DFT-r2SCAN predicts that the 193Ir nuclear gamma resonance (NGR) spectrum of rhombohedral InIrZr₆ (R3̄) has a quadrupole splitting (Ir) of -0.81 mm/s, a field gradient Vzz (Ir) of -5.27 ×10²¹ V/m² and a field gradient's asymmetry (Ir) of 0.00. r²SCAN+rVV10 with HSE06 band edges gives Pm-3m SrHg(100) on Pbca ZnSb(100) (remark: this method failed a lab check: a barrier's change between two metals on one substrate) an electron barrier of 0.27 eV and a hole barrier of 0.30 eV. r²SCAN with HSE06 band edges predicts that V on Hf's site in HfTiO4 (P-1) (remark: further charges may be stable) has a zero phonon line (hole capture at charge 0) of 2.52 eV, a relaxation energy (hole capture at charge 0) of 0.97 eV, a mean phonon energy (hole capture at charge 0) of 64 meV, a lower bound on the Huang Rhys factor (hole capture at charge 0) of 15.1, a classical barrier to nonradiative capture (hole capture at charge 0) of 0.62 eV and an emission peak if radiative (hole capture at charge 0) of 1.55 eV. r²SCAN+rVV10 with HSE06 band edges predicts that an Oᵢ center in monoclinic Bi₂SrO₄ (C2/m) (at the allowed chemical potentials that minimize its formation energy) has a formation energy with Fermi level at valence band top (charge +2) of -0.34 eV. DFT-r2SCAN gives orthorhombic Al₂SrO₄ (Ama2) (remark: signs depend on the cell's orientation) a second-harmonic coefficient (d32) of -0.56 pm/V, a second-harmonic coefficient (d31) of -0.45 pm/V and a second-harmonic coefficient (d33) of 0.37 pm/V. r²SCAN with spin–orbit coupling predicts that tetragonal Ni₄Co₁₁ (P4₂/mnm) has a magnetic anisotropy constant of -1.02 MJ/m³ and a magnetic anisotropy energy of -0.069 meV per magnetic atom. DFT-r2SCAN gives cubic Ni₄N (Pm3̄m) a reflectance (450 nm) of 35 %, a reflectance (550 nm) of 38 %, a reflectance (633 nm) of 50 % and a reflectance (650 nm) of 51 %. r²SCAN+U+rVV10 predicts that tetragonal VTl₂Cl₆ (I4/mmm) has a hole mass (in the ab plane) of 2.8 m_e and a hole mass (along c) of 6.6 m_e. HSE06 with spin–orbit coupling predicts that p-type carriers in tetragonal Sc₂Ba₂O₅ (P4/mmm) has a Seebeck coefficient at 300 K (doping 1e+18 per cm³) of 593 μV/K, a Seebeck coefficient at 300 K (doping 1e+19 per cm³) of 395 μV/K, a Seebeck coefficient at 300 K (doping 1e+20 per cm³) of 203 μV/K and a Seebeck coefficient at 300 K (doping 1e+21 per cm³) of 80 μV/K. DFT-HSE06 predicts that a nearest-neighbor As_C–P_C pair in diamond (C) (remark: As_C–P_C(0) is lower with its parts further apart) has a binding energy (positive if they attract) (As_C(0) + P_C(0) → As_C–P_C(0)) of 0.32 eV. r²SCAN with spin–orbit coupling gives trigonal MnZnTeO₆ (P3̄1c) an orbital moments (spins along [−0.04 0 1], Mn) of -0.014 μB and an orbital moments (spins along [1 0 0.01], Mn) of -0.013 μB. r²SCAN with HSE06 band edges predicts that Ta on Al's site in AlTaO4 (Pbcn) (remark: further charges may be stable) has a transition level above valence band (0/-2) of 4.61 eV and a transition level below conduction band (0/-2) of 0.35 eV. DFT-r2SCAN predicts that tetragonal CoMn₃ (P4/mmm) has a Curie Weiss temperature of -1410 K. DFT-r2SCAN predicts that orthorhombic IrYSi₂ (Immm) has a field gradient Vzz (Ir) of -17.4 ×10²¹ V/m², a field gradient's asymmetry (Ir) of 0.58, a quadrupole coupling size (Ir) of 343 MHz and a highest NQR line (Ir) of 181 MHz. DFT-r2SCAN predicts that SrIrIn3 (P21/m) has a quadrupole coupling size (Ir) of 123 MHz and a highest NQR line (Ir) of 61.7 MHz. r²SCAN with HSE06 band edges predicts that a Co_Sb center in trigonal BaSb₂O₆ (P3̄1m) (at the allowed chemical potentials that minimize its formation energy) (remark: further charges may be stable) has a formation energy with Fermi level at valence band top (charge +2) of 1.33 eV, a formation energy with Fermi level at valence band top (charge +1) of 0.86 eV, a formation energy with Fermi level at valence band top (charge 0) of 2.02 eV, a formation energy with Fermi level at valence band top (charge -1) of 4.42 eV and a formation energy with Fermi level at valence band top (charge -2) of 8.25 eV. r²SCAN with spin–orbit coupling gives tetragonal ZnSb₂O₆ (P4₂/mnm) a undoped Seebeck coefficient with scattering by density of states (900 K) of -868 μV/K. r²SCAN with HSE06 band edges gives a Geᵢ center in tetragonal Sr₃GeO₅ (P4/ncc) (remark: further charges may be stable) a transition level below conduction band (-1/-2) of 0.54 eV. DFT-r2SCAN predicts that the 193Ir nuclear gamma resonance (NGR) spectrum of tetragonal Au₃IrSc₄ (P4/mmm) has a quadrupole splitting (Ir) of -0.09 mm/s, a field gradient Vzz (Ir) of -0.56 ×10²¹ V/m² and a field gradient's asymmetry (Ir) of 0.00. r²SCAN+rVV10 shifted to the HSE06 gap predicts that CuS2Br (P21/c) has a direct absorption at 589 nm of 12 per μm. DFT-r2SCAN predicts that hexagonal Hg₂NaO₂I (P6₂22) has a quadrupole coupling size (Hg) of 561 MHz and a highest NQR line (Hg) of 281 MHz. r²SCAN+rVV10 with HSE06 band edges gives a Nb_Ti center in monoclinic SnTiO₃ (P2₁/m) (at the allowed chemical potentials that minimize its formation energy) a formation energy with Fermi level at valence band top (charge +1) of -1.14 eV, a formation energy with Fermi level at valence band top (charge 0) of 1.22 eV and a formation energy with Fermi level at valence band top (charge -1) of 3.81 eV. DFT-r2SCAN gives the 193Ir Mössbauer spectrum of CoAlIrO6 (P-31c) a quadrupole splitting (Ir) of 1.31 mm/s, a field gradient Vzz (Ir) of 8.07 ×10²¹ V/m² and a field gradient's asymmetry (Ir) of 0.57. DFT-r2SCAN predicts that rhombohedral NpRb₄O₆ (R3̄c) has a nearest neighbours (Np–O) of 1.99 Å and a nearest neighbours (Rb–O) of 2.78 Å. r²SCAN+rVV10 predicts that Np(HPO3)2 (P-3m1) has a magnetisation of 0.24 T. r²SCAN with spin–orbit coupling predicts that CaCu5-type Fe₅Y has an orbital moments (spins along c, Y) of -0.009 μB and an orbital moments (spins along a, Y) of -0.006 μB. r²SCAN with HSE06 band edges predicts that a Mn_W center in triclinic WSrON₂ (P1) (Wyckoff 1a, (x, y, z) = (0.1, 0.16, 0.61), μi fixed by the compound's decomposition products) (remark: further charges may be stable) has a formation energy with Fermi level in mid gap of 3.67 eV. r²SCAN+rVV10 gives monoclinic IrCo₃Se₈ (C2/m) a field gradient Vzz (Ir) of 1.54 ×10²¹ V/m², a field gradient's asymmetry (Ir) of 0.68, a quadrupole coupling size (Ir) of 30.4 MHz and a highest NQR line (Ir) of 16.4 MHz. r²SCAN with spin–orbit coupling predicts that negative charge carriers (e⁻) in orthorhombic Sc₂CaS₄ (Pnma) has a highest power factor over relaxation time (with a coefficient of at least 100 microvolt per K, 300 K) of 4.5 ×10¹⁰ W/(m K² s). r²SCAN with HSE06 band edges predicts that In on Bi's site in Bi3InO6 (R-3) (in the growth that favours it most) (remark: further charges may be stable) has a formation energy with Fermi level in mid gap of 0.50 eV. DFT-r2SCAN gives monoclinic SrP₂ (P2₁/c) a hole polaron mass of 0.98 m_e. DFT-r2SCAN predicts that Ba2Sr3Zn4 (P21/c) has a spin polarisation at Fermi level of -2 %.